Calculated properties

compound & symmetry & case & method & theoretical gap at face [eV] \\
\hline
Ca2Sb2O2Se3 (001) surface & C2/m, no. 12 & outermost layer half a plane of Se, subsurface Sb & r2SCAN & 0.44 \\